Simulation summary

According to r2SCAN+rVV10, TbTe3 (Cmcm) (remark: 4f levels left out) has an exfoliation energy of 23.5 meV/Å², an exfoliation energy of 55 meV/atom, a layer states at Fermi level of 0.19 per eV per atom, a layer work function of 4.96 eV and a layer thickness between outermost nuclei of 9.12 Å.